We ran r2SCAN on BeMgTe₂(110) surface (I-42d) and found that its surface energy γ is 0.4 J/m2.
We ran r²SCAN+rVV10 on OsSnTh₂(331) surface (Fm-3m) (remark: perhaps lowered by a distortion) and found that its surface energy γ is 0.4 J/m2.
We ran r2SCAN on GeNTi₆(11-20) surface (R-3m) and found that its surface energy γ is 2.4 J/m2.
When Ga₂SeSi(101) surface (I-42d) is calculated with r²SCAN+rVV10 (remark: may be polar), the surface energy γ is 1.0 J/m2.
We ran r2SCAN on B₂CoFe₂(301) surface (P4/mbm) and found that its surface energy γ is 2.8 J/m2.
When Ba₂C₆MgN₆O₆(0001) surface (R-3) is calculated with r2SCAN, the surface energy γ is 0.4 J/m2.
We ran r2SCAN on Ba₃O₁₅Ta₅(101) surface (P4/mbm) and found that its surface energy γ is 1.1 J/m2.
When pyrochlore O₇Ti₂Y₂(111) surface (Fd-3m) is calculated with r2SCAN, the surface energy γ is 1.3 J/m2.
When Cl₄P₂(1-10) surface (P-1) is calculated with r²SCAN+rVV10, the surface energy γ is 0.1 J/m2.
We ran r2SCAN on Ir₇Mo(331) surface (Fm-3m) and found that its surface energy γ is 3.0 J/m2.
We ran r2SCAN on As₂O₉Sr₃Zn(01-12) surface (P-3m1) and found that its surface energy γ is 0.4 J/m2.
We ran r2SCAN on the (010) surface of LiPtZn3 (Cmcm) and found that its surface energy γ is 1.1 J/m2.